DFT results

crystal, symmetry, theory, exfoliation energy [meV/Å^2], E_exf per atom [meV/atom], work function difference ΔΦ between the two faces of the monolayer [eV], M_tot (monolayer) [μB per formula unit], "single-layer thickness (outermost atoms, center to center) [Å]"
Ti3SeBr7, P3, r²SCAN+U+rVV10, 13.9, 61, 0.30, 3, 3.08